DFT results

sodium lithium lutetium fluoride (NaLi2LuF6) (space group R3); HSE06; computed E_g^dir 9.24 eV
Ca2MgCdZr2Ti2O12 (space group P42); r2SCAN; mean atomic volume 12 Å³/atom
NH4NaLi2Lu3Be2F17 (space group R3); r2SCAN; computed band-gap energy 7.1 eV
P-3m1 HfS2(0001) on R-3 SbI3(0001); r2SCAN+rVV10 with HSE06 band edges; valence band discontinuity ΔE_v (positive if higher in HfS2) -0.640 eV; conduction band discontinuity ΔE_c (positive if higher in HfS2) -0.983 eV
monolayer MoTe2 on Sc(0001); r2SCAN+rVV10 with HSE06 band edges (remark: this method failed a lab check: a barrier's change between two contacts, against spectra); n-type SBH 0.564 eV; p-type SBH 0.812 eV
film of tetragonal CoSn2 (101) on tetragonal Ba2ZrO4 (001); r2SCAN+rVV10 with HSE06 band edges (remark: this method failed a lab check: a barrier's change between two metals on one substrate); n-type SBH 1.66 eV; p-type SBH 2.95 eV
Pb on InAs(001); r2SCAN; energy per unit interface area 0.465 J m-2
orthorhombic YAlO3 (001) grown on orthorhombic perovskite NdGaO3 (001), lattice match 2; r2SCAN+rVV10; work of separation (WoS) 4.02 J m-2; minimum distance across the interface d_min 1.89 Å; interface dipole potential 0.0939 eV
tetragonal Zr2Si (101) grown on TiO2 (110) [P42/mnm]; r2SCAN+rVV10; minimum distance across the interface d_min 1.73 Å; interface dipole potential -1.71 eV
a-HfO2–Au3Ba interface; r2SCAN (remark: a learned potential made the glass); work function of the separated electrode 2.36 eV; unrelaxed W_ad 1.61 J m-2
P-3m1 MgO2H2(0001) on Fm-3m Li2O(111); r2SCAN+rVV10 with HSE06 band edges; valence band discontinuity ΔE_v (positive if higher in MgO2H2) -1.34 eV; conduction band discontinuity ΔE_c (positive if higher in MgO2H2) -1.46 eV
Im-3m Cs(100) on Pm-3m NdCd(100), fit 2; r2SCAN+rVV10; work of separation (WoS) 0.800 J m-2; minimum distance across the interface d_min 3.68 Å; contact potential difference Φ(Cs) − Φ(NdCd) -2.00 eV
rhombohedral Al2O3 (0001) grown on hexagonal MoS2 (0001); r2SCAN+rVV10; work of separation (WoS) 0.436 J m-2; minimum distance across the interface d_min 2.77 Å; interface dipole potential 0.626 eV
cubic NaBr (100)/tetragonal CdGeAs2 (110) interface, lattice match 4; r2SCAN+rVV10 with HSE06 band edges; valence band discontinuity ΔE_v (positive if higher in NaBr) -2.09 eV; conduction band discontinuity ΔE_c (positive if higher in NaBr) 2.79 eV
Mo(110) on Nb2O5(100) (B-type pentoxide structure); r2SCAN+rVV10 with HSE06 band edges; n-type SBH 0.463 eV
Sr contact on Ge (100); r2SCAN with HSE06 band edges; n-type SBH 0.107 eV; p-type SBH 0.546 eV